crystal  symmetry  case  functional  result
Ti2NiO5  No. 63  P_O (next to 1 Ni and 3 Ti), 1 in 30  DFT-r2SCAN  unit cell dimension a 3.873 Å; b-axis lattice constant 9.584 Å; unit-cell edge length c 9.891 Å; average distance from the impurity site to the 4 nearest atoms 2.341 Å; relative change in volume per atom 2.236 %
double perovskite La2MgGeO6  -  Li_Mg, 1 in 7  DFT-r2SCAN  unit cell dimension a 5.524 Å; unit-cell edge length c 13.31 Å; average distance from the impurity site to the 6 nearest atoms 2.071 Å; relative change in volume per atom -0.033 %